Calculated properties

According to r2SCAN meta-GGA, LaHf2NbO8 [I-4] has an energy of formation of -3.50 eV/atom. At the SCAN level, ScCuZnAl [F-43m, No. 216] shows a density of states within about 0.2 eV of the Fermi level of 0.264 states/eV per atom and a mean Fermi velocity of 8.817 10⁵ m/s. According to PET-OMAD-S (machine-learned potential), CdIn2SiAs3P [Cm, No. 8] has a shear modulus (Hill average) of 29.03 GPa, a Young's modulus (Hill average) of 75.39 GPa, a highest zone-centre vibration of the computed cell of 430.8 cm⁻¹, an energy of mixing from CdIn2SiAs4 and CdIn2SiP4 in the I-42m structure of 1.905 meV/atom, a Poisson's ratio (Hill average) of 0.298 and a longitudinal speed of sound in a polycrystal of 4.428 km/s. According to r2SCAN meta-GGA, ZrTi2Ru3 [P4/mmm, No. 123] has a volume of 15.4 Å³/atom. At the DFT (PBEsol) level, BeZnSeTe [Pmm2, No. 25] (+2.4% uniaxial strain along [001]) shows an energy relative to the unstrained cell of 2.489 meV/atom and a uniaxial stress, positive in tension of 1.568 GPa. At the PET-OMat-S (machine-learned potential) level, Ga5NPAs3 [Cm, No. 8] shows an elastic Debye temperature of 369.1 K. At the SCAN level, Au3Cu [Pm-3m] (remark: doubtful: the k-mesh, or the interpolation on it, may be too coarse) shows a density of states within about 0.2 eV of the Fermi level of 0.322 states/eV per atom and a mean Fermi velocity of 8.460 10⁵ m/s. At the r2SCAN meta-GGA level, Rh5Ni [P4/mmm, No. 123] (+2% uniaxial strain along [001]) shows a volume of 13.3 Å³/atom. According to DFT (PBEsol), Al7P4Sb3 [R3, No. 146] has an elastic Debye temperature of 382.5 K. According to rVV10, In2BaCl2Br2 [C2/m, No. 12] (on the lattice of In2PbCl2Br2) has a calculated band gap of 2.26 eV. At the DFT (PBEsol) level, TiMoCN [P-3m1, No. 164] shows a volume of 10.0 Å³/atom. According to vdW-DF-cx, NiHf [P2_1/m, No. 11] has a volume of 15.8 Å³/atom.